* Bi2NbO5 in P2: r2SCAN+rVV10 net magnetization 0.0 μB/atom
* WSb2Se5 in P3: r2SCAN+rVV10 volume per atom 25 Å^3/atom